Simulation summary

HSE run on monoclinic aluminum niobate [C2/m] finished: theoretical lowest direct bandgap = 5.37 eV, bandgap calculated with spin–orbit coupling (SOC) = 5.12 eV